First-principles data

β-Si3N4(0001) with 6.0 NH2 and 6.0 NH per nm², etch step (*N)2(*NH)HfF + HF(g) → (*N)2HfF2···*NH2 (HF adding across the Hf-N back bond (to *NH); Hf in place of the reacting Si atom; the site also has a dative bond to *NH), 1.50 nm² cell | rev-vdW-DF2//r2SCAN+rVV10 (remark: r2SCAN+rVV10 missed its lab check on barriers) | reaction barrier measured from the adsorbed initial state: 0.72 eV | ΔE‡ measured from the separated reactants: -0.02 eV | activation energy of the reverse reaction: 1.51 eV | overall energy barrier (largest rise from any state to a later one): 0.72 eV
clean GaN(10-10), reaction Al(CH3)3(g) → Al(CH3)2* + CH3* (dissociative adsorption; Al(CH3)2 goes to the N atom and CH3 to the Ga atom) at two top atoms that face each other across a trough (bare Ga and bare N), 1.32 nm² cell | ωB97M-V//r2SCAN+rVV10 (remark: r2SCAN+rVV10 missed its lab check on barriers) | activation energy with respect to the adsorbed reactant: 0.15 eV | apparent barrier referenced to separated reactants: -2.08 eV | reverse reaction barrier: 0.43 eV
(101)-oriented alpha-cristobalite SiO2 with a silanol number of 4.9 OH/nm2 (all single silanols), reaction O-Si(OEt)3* + H2 → O-SiH(OEt)2* + EtOH (co-reactant's ligand exchange; following O-H* + Si(OEt)4 → O-Si(OEt)3* + EtOH; the grafted Si is bonded to one O of the surface), 1.63 nm² cell | r2SCAN+rVV10 (remark: this method missed its lab check on barriers) | ΔE‡ relative to the adsorbed reactants: 2.05 eV | E(TS) − E(separated reactants): 1.99 eV | back-reaction barrier from the surface-bound products: 1.19 eV | overall energy barrier including desorption (largest rise from any state to a subsequent one): 2.05 eV
uncovered In0.5Ga0.5As (110) crystal face, etch step CHF3(g) → CHF2 (on 1 As) + F (on 1 Ga) (CHF3 breaking its C-F bond), 1.46 nm² cell | HSE06-D3(BJ)//r2SCAN+rVV10 (remark: not checked against measurements; the alloy is an ordered stand-in) | reaction barrier measured from the adsorbed initial state: 1.42 eV | ΔE‡ measured from the separated reactants: 1.14 eV | activation energy of the reverse reaction: 1.73 eV | overall energy barrier (largest rise from any state to a later one): 1.42 eV